- TiZn8Si7Sb16 in I-4, no. 82: HSEsol calculated band gap E_g 0.99 eV
- WO2F2 in Pmc21, no. 26: r2SCAN+D4 ρ_calc 4.36 g cm⁻³, E_compound − E_competing phases 46 meV/atom
- BiZn2VO6 in Pnma, no. 62: r²SCAN V/N 13.2 Å³ per atom
- Ba2La4CuPtO10 in Cmmm, no. 65: HSE06 calculated direct gap E_g^dir 3.35 eV
- PrCuSe2 in P21/c: the study of doping limits (r2SCAN, against HSE06's band edges) CBM energy minus n-type Fermi-level pinning energy 0.81 eV, E_pin(p-type) − E_VBM -0.01 eV, lower of the two doping limits, each measured into the gap from its band edge -0.01 eV
- Mo2RuB2 in Pnnm, no. 58, (210) face: r²SCAN γ_surf 3.17 J/m2
- NiB in Cmcm, (111) surface: r²SCAN NH3 adsorption energy ΔE_ads in the molecular state from r2SCAN -0.89 eV
- orthorhombic LaGaO3 in Pnma, no. 62, Zn at an interstitial site: the study of a defect (r2SCAN, against HSE06's band edges) mid-gap defect formation energy in the most favourable chemical-potential limit 4.18 eV, midgap interstitial formation energy E_form relative to the elemental phase 4.18 eV
- Sb4As2Se3 in C2/m, no. 12, (10-1) face: r2SCAN+rVV10 valence band maximum below the vacuum level 4.75 eV
- Ba2CdP2 in Cmc21, no. 36, (130) face: r²SCAN valence band maximum below the vacuum level 3.18 eV
- Sc2CoGeSi in C2/m, no. 12: r²SCAN (remark: the magnetic order is undecided) largest local moment 0.74 μ_B, spontaneous magnetization 0.00 T, magnitude of the spin polarization at the Fermi level 0.00 %, magnetic energy difference ΔE = E_other − E_FM (lowest-energy other order) -1 meV per magnetic atom
- Ba15PbHf16O48 in Cm, no. 8: PBEsol ρ_calc 8.52 g cm⁻³, E_compound − E_competing phases 2 meV/atom
- Mg2CoGa3 in Cmcm, no. 63: r²SCAN (remark: the magnetic order is undecided) magnetic moment per atom 0.08 μB per atom
- Bi3AsSe3 in P21/m, no. 11: HSE06 (remark: without spin-orbit coupling) calculated band gap E_g 0.68 eV
- Lu4SnN3 in P63/mmc, no. 194: r²SCAN magnetic moment per atom 0.00 μB per atom
- In2WO6 in P212121, no. 19, C at an interstitial site: r2SCAN, against HSE06's band edges defect donor level below the conduction band edge 0.23 eV, depth of the defect's deepest level from the nearer band edge 1.73 eV
- WTe3O12 in P-1, no. 2, (001) face: r²SCAN adsorption energy of atomic hydrogen on a surface anion -2.33 eV
- MgRh2Te4 in C2/m, no. 12: r²SCAN magnetic moment per atom 0.00 μB per atom
- LaBiSe in P4/nmm, no. 129: r2SCAN+rVV10 formation energy per atom -1.68 eV per atom
- Ba3Ga3N5 in C2/c, no. 15, element: N, hole: whole: r2SCAN, with a whole hole first-inflection energy of the nitrogen K absorption edge with a full 1s core hole 397.1 eV, N K-edge first-peak energy with a full core hole 400.0 eV, absorption cross-section at the first N K-edge peak with a full core hole 1.626 Mb, N K-edge XANES main peak position with a full core hole 400.0 eV
- rock-salt YAs in Fm-3m: r²SCAN bulk elastic modulus 82 GPa
- Sb2TeSe2 in R3m, no. 160: HSE06 calculated direct gap E_g^dir 0.64 eV
- CrB-type ScGa, (010) face: r2SCAN+rVV10 γ_surf 1.15 J/m2
- Pd2Au3In3 in P4/mmm, no. 123: r2SCAN+rVV10 magnetic moment per atom 0.00 μB per atom
- Sc4SeS4 in C2/m: r2SCAN+rVV10 V/N 20.1 Å³ per atom
- alpha-Ta5Si3 in I4/mcm, no. 140: r²SCAN crystal elongation from the Wulff construction 1.01, Wulff shape flatness 1, Wulff area ratio A_{hkl}/A_total for the dominant form 44.9 %, mean surface energy of the equilibrium morphology 2.54 J/m2, ΔE_f (5 nm particle) -0.355 eV per atom, sphericity (Wulff construction) 0.96
- Ba2CuZn in P63/mmc, no. 194, (0001) face: r²SCAN (remark: on (0001), N next to Ba, H to Ba and Zn) r2SCAN final-state (FS) energy of NH3 split into neighbouring adsorbates -1.04 eV
- Mn5Al6 in Immm, no. 71: r²SCAN formation energy per atom -0.26 eV per atom
- Sc5Te4 in I4/m, (110) surface: r²SCAN workfunction 3.30 eV
- Zr4TiSiSb2 in I4/mcm, no. 140: PBEsol formation energy per atom -0.86 eV per atom
- Ga27As26N in F-43m, (110) surface: RPBE ΔE_O (RPBE) 0.76 eV, CO adsorption energy (RPBE) -0.09 eV, ΔE_O* − ΔE_CO* from RPBE 0.85 eV
- Ag2HgO2 in P43212, no. 96: HSE06 calculated direct gap E_g^dir 1.39 eV, calculated E_g (with SOC) 1.38 eV